Calculated properties

amorphous Si3N4 surface with 4.3 NH2 nm⁻² and 4.3 NH nm⁻², reaction N-[C3H7Cl2Si]* + Hf(NMe2)4 → N-Hf(NMe2)3* + [C3H7Cl2Si]NMe2 (Hf(NMe2)4 = tetrakis(dimethylamido)hafnium) at a full inhibitor layer of trichloro(propyl)silane (bound by Si(nPr)Cl3 + H* → SiC3H7Cl2* + HCl; 2.6 per nm²), less one molecule per cell,, A = 1.16 nm² per cell by rev-vdW-DF2//r²SCAN+rVV10 (remark: not checked against measurements; a higher saddle may lie on the way; from a constrained structure, not a true saddle; its edge-sharing tetrahedra may be unusually reactive; one patch of a glass that a learned potential made; the slab has a lower form) => apparent barrier (transition state vs. separated reactants) 2.40 eV, activation barrier relative to the adsorbed state 2.96 eV
amorphous SiO2 surface with an OH density of 4.1 nm⁻², reaction O-H* + HfCp(NMe2)3 → O-Hf(C5H5)(NMe2)2* + HNMe2 (HfCp(NMe2)3 = (cyclopentadienyl)tris(dimethylamido)hafnium) at a full inhibitor layer of benzotriazole (bound by benzotriazole + OH* → C6H4N3* + H2O; 2.1 per nm²), less one molecule per cell,, A = 1.45 nm² per cell by rev-vdW-DF2//r²SCAN+rVV10 (remark: not checked against measurements; from a constrained structure, not a true saddle; one patch of a glass that a learned potential made; the reference layer relaxed to a lower form; the slab has a lower form) => apparent barrier (transition state vs. separated reactants) -0.91 eV, ΔE_TS = E_TS(with inhibitor) − E_TS(without inhibitor), best site on each surface 0.55 eV
clean (0001) surface of ruthenium, reaction [C4H9S]* + HfCp(NMe2)3 → NMe2* + [C4H9S]Hf(C5H5)(NMe2)2 (HfCp(NMe2)3 = (cyclopentadienyl)tris(dimethylamido)hafnium) at a full inhibitor layer of butanethiol (bound by BuSH → C4H9S* + ½ H2; 5.7 per nm²), A = 1.57 nm² per cell by r²SCAN+rVV10 (remark: not checked against measurements; a structure isn't fully relaxed; a surface atom is drawn up, over an unknown barrier; an inhibitor lifts off the surface, over an unknown barrier; from a constrained structure, not a true saddle) => apparent barrier (transition state vs. separated reactants) 5.76 eV, activation barrier relative to the adsorbed state 6.46 eV
amorphous HfO2 with 6.7 OH per nm², reaction O-[C4H12NSi]* + HfCp2Cl2 → O-Hf(C5H5)2Cl* + [C4H12NSi]Cl (HfCp2Cl2 = dichlorobis(cyclopentadienyl)hafnium) at a full inhibitor layer of bis(dimethylamino)dimethylsilane (bound by SiMe2(NMe2)2 + H* → SiC4H12N* + C2H7N; 1.7 per nm²), less one molecule per cell,, 1.19 nm² cell by HSE06-D3(BJ)//r²SCAN+rVV10 (remark: not checked against measurements; an unconfirmed saddle; one patch of a glass that a learned potential made) => apparent barrier (transition state vs. separated reactants) 1.20 eV, activation barrier relative to the adsorbed state 2.81 eV